{"compound": "gaseous ZrS", "system": "name: zirconium monosulfide", "method": "binary-encounter-Bethe (BEB) theory on G0W0 levels//ωB97X-D3(BJ)", "remark": "not checked against measurements; a ground state's spin is unsure; spin-contaminated", "peak total electron-impact ionization cross section [Å²]": 11.3, "electron energy at the peak of the ionization cross section [eV]": 50}
{"compound": "amorphous Ga-Zn oxide (Ga:Zn = 5:1)", "system": "Ga atom (bonded to 4 O; 2.88 Å from the defect) at interstitial H (charge -1; as H on metal; nearest metals Ga at 1.6 Å, Ga at 1.6 Å, Ga at 2.9 Å, Ga at 3.0 Å and Ga at 3.3 Å)", "method": "r2SCAN", "remark": "such values missed their lab check; a learned potential made the glass; usually not the lowest form at this charge; the sign means little, as η is near 1", "quadrupole coupling C_Q of ⁷¹Ga [MHz]": 14.7, "field-gradient asymmetry η": 0.91}
{"compound": "TiSi₂O₆ glass", "system": "one He atom, at one cell's bottleneck, in a ring of 3 Ti, 4 Si and 7 O atoms, centred 2.07 Å from the nearest atom of the undisturbed glass, closest contact He to O 2.25 Å", "method": "r²SCAN+rVV10", "remark": "not checked against measurements; a learned potential made the glass", "barrier to permeation (highest point of the easiest path through the glass, relative to the free gas) [eV]": 0.25, "barrier to diffusion (highest point of the easiest path through the glass, relative to the lowest site) [eV]": 0.30, "zero-point correction to the barrier to permeation [eV]": 0.04}
{"compound": "wurtzite AlN", "space_group": "P63mc", "system": "Y on Al's site next to interstitial N, charge 0, spin 1/2, about Cs symmetry", "method": "HSE06", "net spin on all the Al atoms [electrons]": 0.05, "net spin on all the N atoms [electrons]": 0.90, "net spin on all the Y atoms [electrons]": 0.05}
{"compound": "TS2 for Sc–O bond cleavage in ScCl₂(H₂O)-OSc(OH)₂(H₂O) (Sc₂O₃ cluster model) by aqueous HF₂⁻", "system": "3 further explicit waters, etchant at 1 mol/L, a path on which the metal first binds the new group; at this point: Sc-F forms", "method": "B3LYP-D4/C-PCM", "Sc-O distance (bond to the leaving group) [Å]": 2.070, "magnitude of the imaginary frequency [cm-1]": 73, "Sc-F distance (forming bond) [Å]": 3.541, "angle between the forming bond and the bond to the leaving group [degrees]": 74}
{"compound": "an adatom of Al on free-standing monolayer arsenene (buckled honeycomb)", "method": "HSE06", "remark": "such values missed their lab check", "transition level above valence band (+1/0) [eV]": 1.16, "transition level below conduction band (+1/0) [eV]": 1.11, "transition level relative to the vacuum level (+1/0) [eV]": -4.70, "transition level above valence band (0/-1) [eV]": 1.83, "transition level below conduction band (0/-1) [eV]": 0.45, "transition level relative to the vacuum level (0/-1) [eV]": -4.03}
{"compound": "otherwise hydrogen-covered germanium (001)-(2×1) surface", "system": "reaction Ga(CH3)2* + H* → GaCH3* + CH4(g) (elimination from an adsorbed fragment; the group's CH3 leaves with the other site's H) at the two atoms of one dimer (Ge-Ga(CH3)2 and Ge-H), 2.56 nm² cell", "method": "ωB97M-V//r²SCAN+rVV10 with a CCSD(T) cluster correction", "remark": "not checked against measurements", "reaction energy (to the separated products) [eV]": 0.75, "reaction energy (to the adsorbed products, before desorption) [eV]": 0.57, "desorption energy of the gaseous product [eV]": 0.19}
{"compound": "S-covered Ag(111) at a coverage of 10.4 S atoms/nm², starting from the clean surface", "system": "reaction 1/2 S2(g) → S(surface), 0.86 nm² cell", "method": "r²SCAN+rVV10", "remark": "this method missed its lab check; a rebuilt layer, which a real surface needn't reach", "mean reaction energy (from zero up to this coverage) [eV]": -1.22, "mean reaction energy (from 7.0 per nm² up to this coverage) [eV]": -0.99}
{"compound": "reaction AlH3(N(CH3)3)* → AlH3* + N(CH3)3* on Al-terminated θ-CuAl2(001) precovered with 6.2 I per nm²", "system": "1.46 nm² cell", "method": "RPBE//rev-vdW-DF2", "remark": "the layer rearranges into a higher form than its reference, and a lower one may exist; the surface itself rearranges; no saddle, and the path may rise further; the reactant is unbound in this method, so this means little", "energy of the proposed path's top above the adsorbed reactant [eV]": 0.43}
{"compound": "SrO-terminated tetragonal SrTiO₃(001), initially bare, with 7.4 O per nm² each replaced by 2 F", "system": "reaction O(surface) + 2 HF(g) → 2 F(surface) + H2O(g), 1.21 nm² cell", "method": "r²SCAN+rVV10", "remark": "not checked against measurements; a rebuilt layer, which a real surface needn't reach", "mean reaction energy (from zero up to this coverage) [eV]": -2.47, "mean reaction energy (from 5.0 per nm² up to this coverage) [eV]": -2.07}
{"compound": "a-InGaZnO₄ terminated by OH at an areal density of 6.9 nm⁻²", "system": "band of the O-H stretch of OH bonded to Ga and Ti (one mode per cell) at the reacting site after the step O-H* + TiCl4 → O-TiCl3* + HCl, 1.2 nm² cell", "method": "PBEsol", "remark": "not checked against measurements; one small patch, and a learned potential made the glass; the product may have lower forms", "infrared intensity (per cell, field normal to the surface) [km/mol]": 19}
{"compound": "the product complex of the gas-phase abstraction Nb(CH3)3Cl2 + OH → Nb(CH2)(CH3)2Cl2 + H2O", "system": "doublet", "method": "ωB97X-D3(BJ)", "C-H distance (bond that the reaction breaks) [Å]": 3.56, "C-H Mayer bond order (bond that the reaction breaks)": 0.00, "O-H distance (bond that the reaction forms) [Å]": 0.97, "O-H Mayer bond order (bond that the reaction forms)": 0.96}
{"compound": "ZrN", "space_group": "Fm-3m", "system": "randomly placed Ti atoms on Zr sites, 2.9 per 100 lattice sites, or 6% of the Zr sites", "method": "PBEsol", "shortest distance from Ti to the nearest Ti [Å]": 3.12, "shortest distance from Ti to the nearest Zr [Å]": 3.14, "shortest distance from Ti to the nearest N [Å]": 2.17, "shortest distance from Zr to the nearest Zr [Å]": 3.15, "shortest distance from Zr to the nearest N [Å]": 2.23, "shortest distance from N to the nearest N [Å]": 3.04}
{"compound": "the reaction Ni(CH2CHCH2)(Cp)* + O* → Ni(Cp)* + CH2CHCH2O* on Ni(111)", "method": "optB88-vdW//rev-vdW-DF2", "remark": "this method puts whole depositions too far uphill", "reaction energy (each species adsorbed separately) [eV]": -0.91}
{"compound": "isolated Mg(ads) at step B (triangular microfacet) of Ir(111)", "method": "transition-state theory on PBEsol with r²SCAN+rVV10's prefactor", "remark": "the same calculation in r2SCAN+rVV10 missed its lab check on barriers", "rate per path of descending the step by a hop (25 °C) [s⁻¹]": 820000, "rate per path of descending the step by a hop (100 °C) [s⁻¹]": 1.7e+07, "rate per path of descending the step by a hop (250 °C) [s⁻¹]": 5.7e+08, "rate per path of descending the step by a hop (400 °C) [s⁻¹]": 3.9e+09}
{"compound": "bare Ta(110)", "system": "reaction SiCl4 → SiCl3* + Cl* (dissociative adsorption), 1.23 nm² cell", "method": "RPBE//r²SCAN+rVV10", "remark": "r2SCAN+rVV10 missed its lab check on barriers", "activation barrier (from the adsorbed state) [eV]": 0.03, "transition-state energy (relative to the separated reactants) [eV]": 0.67, "overall barrier (largest rise from any state to a later one) [eV]": 0.67}
{"compound": "yttrium-doped Hf₀.₅Zr₀.₅O₂, antipolar orthorhombic phase (Pbca), 12.5% of cation sites doped, 3.12% of oxygen sites vacant as compensation", "system": "clamped to the polar phase's (001) plane at +2% biaxial strain, in its own lowest orientation, one quasi-random Hf14Zr14Y4O62 cell", "method": "PBEsol", "remark": "not checked against measurements", "energy relative to the polar Pca21 film [meV per formula unit]": -15.2}
{"compound": "a-GaZnO (Ga:Zn = 1:5)", "system": "O atom (bonded to 4 Zn at 1.87 to 1.96 Å), defect-free, quenched sample 6", "method": "HSE06 on r²SCAN geometries", "remark": "such values missed their lab check; a learned potential made the glass", "quadrupole coupling C_Q of ¹⁷O [MHz]": -1.61}
{"compound": "bare In0.5Ga0.5As(110)", "system": "etch step Cl2(g) → Cl (on 1 As) + Cl (on 1 Ga) (Cl2 breaking its Cl-Cl bond), 1.46 nm² cell", "method": "RPBE//r²SCAN+rVV10", "remark": "not checked against measurements; the alloy is an ordered stand-in", "activation barrier (from the start of the path) [eV]": 0.12, "transition-state energy (relative to the separated reactants) [eV]": -0.11, "reverse barrier [eV]": 1.99}
{"compound": "nickel interstitial in amorphous Zr₂Al₂O₇", "system": "charge +2, mean over cells", "method": "r2SCAN", "remark": "not checked against measurements; a learned potential made the glass", "barrier to migrate 10 Å from its lowest site [eV]": 2.71}
{"compound": "β-Si₃N₄(0001) functionalized with NH₂ at 6.0/nm² and NH at 6.0/nm²", "system": "band of the symmetric N-H stretch of weakly hydrogen-bonded NH2 bonded to Si (2 modes per cell) at the reacting site after the step N-H* + Mo(NtBu)2(NMe2)2 → N-Mo(NtBu)2(NMe2)* + HNMe2, 1.5 nm² cell", "method": "r²SCAN+rVV10", "remark": "such values missed their lab check in r2SCAN+rVV10; the product may have lower forms", "harmonic wavenumber (intensity-weighted mean) [cm-1]": 3472, "harmonic wavenumber with D in place of H [cm-1]": 2511}
{"compound": "Hf(N(CH₃)₂)3(NH₃)* → Hf(N(CH₃)₂)3* + NH₃* on Hf/N-terminated HfN(100)", "method": "r²SCAN+rVV10//rev-vdW-DF2", "remark": "the same calculation in rev-vdW-DF2 missed its lab check; the barrier may be too low, as DFT didn't follow the whole path", "activation barrier from the adsorbed reactant [eV]": 0.93}
{"compound": "NiGe (nickel germanide)", "space_group": "Pnma, no. 62", "system": "MnP-type structure, axes b < a < c, in shear on (010) along [100], other stresses relaxed", "method": "r2SCAN", "stiffness of the softest long-wavelength acoustic wave (at 17.5% shear strain) [GPa]": 10.9}
{"compound": "amorphous Ta2O5 with 4.7 OH per nm²", "system": "C atom (bonded to 3 H and C) of intact adsorbed EtSH, coverage 0.79 per nm²", "method": "r²SCAN ΔSCF on r²SCAN+rVV10 geometries", "remark": "not checked against measurements; one small patch, and a learned potential made the glass; the surface is metastable, as it has a lower form", "core-level C 1s binding-energy shift (relative to C bonded to 3 H and C in gaseous EtSH) [eV]": -1.27, "initial-state part of the C 1s shift (relative to C bonded to 3 H and C in gaseous EtSH) [eV]": 0.03, "final-state (screening) part of the C 1s shift (relative to C bonded to 3 H and C in gaseous EtSH) [eV]": -1.30}